Computed values

Calculations on Na2IrBr5 [P4/mmm] with hybrid DFT (HSE06) (remark: doubtful: it includes the strain energy of another functional's geometry) yield an E_form of -0.93 eV per atom.